Computed values

When polar Pca2₁ ZrO2 with cation-site fractions of 12.5% Y and 12.5% Ta (zero pressure, single Zr24Y4Ta4O64 SQS realization, uniform (no nucleation or domain walls) switching via Pbcm with through-plane O displacement past the cations) is calculated with r2SCAN+rVV10 (remark: this method missed its lab check; real films switch at far lower fields), the intrinsic coercive field from the maximum slope of the switching path, forward is 13.9 MV/cm and the intrinsic coercive field from the maximum slope of the switching path, backward is 14.6 MV/cm. When the reaction N-H* + Ru(tmm)(CO)3 → N-Ru(CO)3(tmm·H)* (Ru(tmm)(CO)3 = tricarbonyl(trimethylenemethane)ruthenium) at a full inhibitor layer of HCOOH (bound by HCOOH + NH2* → CHO2* + NH3; 4.3 per nm²) on amorphous Si3N4 with surface densities of 4.3 NH2 and 4.3 NH per nm² (1.16 nm² slab cell, gas phase at 10 Pa) is calculated with transition-state theory on rev-vdW-DF2//r2SCAN+rVV10 (remark: not checked against measurements; from a constrained structure, not a true saddle; its edge-sharing tetrahedra may be unusually reactive; one patch of a glass that a learned potential made; the slab has a lower form; the true top may be higher; with estimated vibrations), the Arrhenius activation energy referenced to the adsorbed state at 250 °C is 1.45 eV, the decadic logarithm of the rate coefficient in s⁻¹ for reaction out of the adsorbed state at 250 °C is -0.8, the log10 of the backward rate constant (s⁻¹) at 250 °C is 3.5 and the log10(forward TOF / s⁻¹) at 250 °C, without the back reaction is -10.1. We ran r2SCAN on oxygen interstitial defect in amorphous In-Ga-Zn oxide of metal composition In:Ga:Zn = 1:3:6 (at a site where it rests at charge 0 as a peroxide ion, with O bonded to Ga at 1.95 Å, Zn at 2.00 Å, Zn at 2.23 Å, and O bonded to In at 2.31 Å, In at 2.36 Å) (remark: a learned potential made the glass; not checked against measurements, and a related check on crystals missed; the RPA puts such levels lower in energy; one site in one model; includes a lasting rearrangement of the glass) and found that its trap depth E_c − E_t (0/2−) is 0.94 eV. We ran optB88-vdW//rev-vdW-DF2 on CHNCH adsorbed on the Ir (111) facet (remark: the same calculation in rev-vdW-DF2 missed its lab check) and found that its E_f [CH4(g)/NH3(g)/H2(g) reference] is 2.85 eV. We ran PBE0-D3(BJ) on the gas-phase reaction Ge(SH)4 → Ge(SH)3 + SH and found that its reactant Ge-S distance to the leaving group is 2.213 Å, its total Wiberg-Mayer bond order to the leaving ligand is 0.93, its relaxed force constant of the bond that breaks is 215 N/m, its net Bader charge on the leaving group in the reactant is -0.38 e and its unrelaxed electronic dissociation energy is 314 kJ/mol. We ran BEEF-vdW on rev-vdW-DF2 geometries on an ordered monolayer of the phosphonic acid C12H24F3O3P (R-PO(OH)2 → RPO3H* + H*, R = 12,12,12-trifluorododecyl, H* on a surface anion) on pristine Cu2O(111) (remark: not checked against measurements; a non-stoichiometric surface may be more stable; a small difference, which magnifies errors; at one density or more, includes a rearrangement of the surface; at one density or more, a proton has passed between the heads, so the equation gives their average form) and found that its differential reaction energy per molecule from 2.15 to 3.23 molecules/nm² (negative = favorable) is -3.4 eV. When a perovskite cell of 8 SrTiO3 units with 3 of its titanium atoms replaced by hafnium (single stress-free SQS cell, P1, axes a_pc ≤ b_pc ≤ c_pc) is calculated with LDA (remark: the same calculation in PBEsol on the r2SCAN+rVV10 structure missed its lab check), the ion-clamped dielectric constant in the a direction is 5.41, the clamped-ion permittivity along the b axis is 5.42 and the clamped-ion dielectric constant in the c direction is 5.45. When a W adatom on Ru(0001) (adsorption only, no surface reaction) is calculated with PBEsol (remark: the same calculation in r2SCAN+rVV10 missed its lab check), the energy gain on adsorption of an isolated atom, E(slab) + E(free atom) − E(adatom/slab) is 7.65 eV. We ran HISS on F on O's site in HfO2 in Pca21 (on the O site with 3 Hf neighbours at a mean 2.10 Å, net spin 1 μB at charge 0 and 0 μB at charge -1, in a metastable form at charge 0) (remark: one charge is never the lowest (negative U); such values missed their lab check) and found that its E_opt (vertical), electron photoionization to the conduction band from charge -1 is 2.33 eV and its vertical optical emission energy, defect to valence band, charge -1 before capture is 4.64 eV. We ran r2SCAN on a Ga vacancy with extra H near the interface of a-Al2O3 deposited on a-InGaZnO4 (d_int = 2.2 Å (in a-InGaZnO4, from interface #1)) (remark: one site in one model; an unsure charge correction; the passivant doesn't stay bonded at the defect; includes a wider rearrangement of the stack; its depth differs with its charge; not checked against measurements) and found that its binding energy (positive if bound) relative to interstitial H 4.7 Å into the amorphous InGaZnO4, Fermi level at the CBM of amorphous InGaZnO4 is 0.57 eV. We ran r2SCAN on fcc Cu(100) with a flat, clean surface (102 Å² surface cell) and found that its change in the topmost interlayer distance, relative to its unrelaxed value is -3.2 %. We ran optB88-vdW//r2SCAN+rVV10 on HfCl4 adsorbed on a full inhibitor layer of pivalic acid (bound by tBuCOOH + OH* → C5H9O2* + H2O; 2.8 per nm²) on amorphous SiO2 surface with an OH density of 4.1 nm⁻² (slab cell with a surface area of 1.45 nm²) (remark: not checked against measurements; one patch of a glass that a learned potential made; the slab has a lower form) and found that its non-dissociative adsorption energy (negative if bound) is -1.17 eV. When an In atom (bonded to 5 O and 1 H; to 6 O without the defect; 1.92 Å from the defect) at an O vacancy holding one H (charge +1; as H on metal; the missing O was bonded to 3 In and 1 Zn; nearest metals Zn at 2.0 Å, In at 2.0 Å, In at 2.7 Å, In at 3.1 Å and Ga at 3.3 Å) in a-InGaZnO4 cooled at a rate of 3 × 10¹² K/s is calculated with r2SCAN (remark: such values missed their lab check, which had only other elements; a learned potential made the glass), the indium-115 quadrupolar coupling C_Q is -188 MHz and the quadrupolar asymmetry parameter η_Q is 0.44. We ran LDA + Landauer transport on Co at the Σ7 (321)[-111] symmetric tilt grain boundary in bcc W (substituting for W, 2.66 solute atoms per nm²) (remark: the same calculation in r2SCAN missed its lab check on pure metals' clean boundaries; the functionals differ widely on the added resistance; what a magnetic solute adds depends strongly on the functional; the functionals differ on the solute's moment; may not be converged; its magnetic state is unsure) and found that its RA_doped − RA_clean is 0.22 fΩ m², its area-normalized resistance is 1.28 fΩ m², its mean probability of electron backscattering at the interface is 54.9 % and its ballistic Landauer conductance per unit area is 0.4283 ×10¹⁵ S/m². When V_O containing one H in amorphous In_1Ga_1Zn_2O_x (mean over 6 sites with 1 In + 1 Ga + 2 Zn around the site) is calculated with HSE06 (remark: a learned potential made the glass; not checked against measurements; the RPA puts such levels lower in energy; some of its traps are shallow in r2SCAN, and may ionise in a larger cell), the trap depth E_c − E_t (+/−) is -0.54 eV and the thermodynamic transition level ε(+1/-1) measured downwards from the CBM, after any downhill hop in each charge state is -0.73 eV. When wurtzite-structure AlN with 25% of its cation sites occupied by Sb (cell and ions relaxed to zero stress, single Al36Sb12N48 SQS cell) is calculated with r2SCAN+rVV10 (remark: not checked against measurements), the lattice constant a is 3.250 Å and the cell length c is 5.170 Å. When AlH3(N(CH3)3) adsorbed on Al/Ni-terminated NiAl(110) precovered with 8.5 CO per nm² (0.94 nm² cell) is calculated with rev-vdW-DF2, the largest Al-H bond length inside the adsorbate is 1.73 Å. We ran PBE0-D3(BJ)//ωB97X-D3(BJ) on gaseous InCl2(SMe) (name: dichloro(methanethiolato)indium) (remark: not checked against measurements) and found that its vertical ionization energy is 9.57 eV, its adiabatic IE is 9.09 eV, its EA (vertical) is 0.74 eV, its EA_ad is 1.98 eV and its first VDE of the corresponding monoanion is 3.11 eV. When an ordered monolayer of the carboxylic acid C9H18O2 (R-COOH → RCOO* + ½ H2, R = octyl) on pristine Mo(110) (molecular coverage 4.77 nm⁻², 1 per periodic cell) is calculated with rev-vdW-DF2 (remark: this kind of calculation missed its lab check; such tilts were far too large; a carboxylate has bent over, and binds through its carbon too), the chain tilt angle from the surface normal is 37 deg. We ran HSE06 on a Si dangling bond (backed by three Si) near the interface of HfO2/nitrided SiO2 on Si(001) (1.1 Å deep in Si, interface 1, top SiO2/Si(001) interface) (remark: one site in one model; this method failed its lab check; includes rebonding) and found that its defect level for the vertical transition from charge 0 to -1, measured from the silicon valence band edge is 1.28 eV, its lattice relaxation energy following the vertical 0 → -1 transition is 0.56 eV and its offset ΔQ of the potential energy minima in the configuration coordinate diagram, 0/-1 is 10.8 amu^½ Å. When the reaction [C5H6N]* + Ru(tmm)(CO)3 → [C5H6N]Ru(tmm)(CO)2* + CO (Ru(tmm)(CO)3 = tricarbonyl(trimethylenemethane)ruthenium) at a full inhibitor layer of pyridine (bound by pyridine + H* → C5H6N*; 1.4 per nm²), less one molecule per cell, on amorphous TiO2 surface with an OH density of 4.1 nm⁻² (1.46 nm² slab cell, gas phase at 10 Pa) is calculated with transition-state theory on optB88-vdW//r2SCAN+rVV10 (remark: not checked against measurements; a product has no bond to the surface, and might desorb; an unconfirmed saddle; one patch of a glass that a learned potential made; with estimated vibrations), the log10 of the net rate per site in s⁻¹ at 150 °C, ignoring competing reactions is -15.8, the log10 of the net rate per site in s⁻¹ at 250 °C, ignoring competing reactions is -13.0 and the log10 of the net rate per site in s⁻¹ at 350 °C, ignoring competing reactions is -11.1. We ran ωB97M-V//r2SCAN+rVV10 on the reaction Zr(PMe3)2* + 4 F* → Zr vacancy + ZrF4(PMe3)2(g) at a top Zr atom (originally bonded to 6 F) on beta-ZrF4 (-111) (A = 1.80 nm² per surface cell) (remark: not checked against measurements; a state may be metastable) and found that its etch product desorption energy is 2.99 eV. When gaseous Pt(OH)2⁻ (doublet, anion of: dihydroxoplatinum) is calculated with ωB97X-D3(BJ), the Pt(center)–O(ligand) distance is 1.950 Å and the O–Pt–O interatomic angle is 177 deg. When YRuSi in #62 (r2SCAN-relaxed structure, b < a < c) is calculated with HSE06 + Boltzmann transport with a constant mean free path (remark: the same calculation in r2SCAN missed its lab check; so anisotropic that a polycrystal's value can lie far from the mean), the n_H(295 K) from the magnitude of the mean Hall coefficient is 0.759 ×10²² cm⁻³ and the Hall mobility at 295 K divided by the mean free path in nm is 4.44 cm²/(V s).